{"compound": "Al3Rh2Mn", "space_group": "No. 123", "system": "biaxially strained by -0.75% in the (001) plane", "method": "SevenNet-0 (machine-learned potential)", "minimum optical phonon frequency ω_min at the Γ point (imaginary modes negative) [cm-1]": 101.9}
{"compound": "Hf2Nb3N4", "space_group": "P-3m1", "method": "r2SCAN+SOC", "formation energy per atom [eV atom⁻¹]": -1.40}